{"compound": "Ba2GeS4", "space_group": "P2_1/m, monoclinic", "system": "p-type carriers", "method": "r²SCAN + SOC", "thermoelectric power at 300 K and a carrier density of 1e+18 cm⁻³ [μV/K]": 564, "thermoelectric power at 300 K and a carrier density of 1e+19 cm⁻³ [μV/K]": 368, "thermoelectric power at 300 K and a carrier density of 1e+20 cm⁻³ [μV/K]": 182, "thermoelectric power at 300 K and a carrier density of 1e+21 cm⁻³ [μV/K]": 42}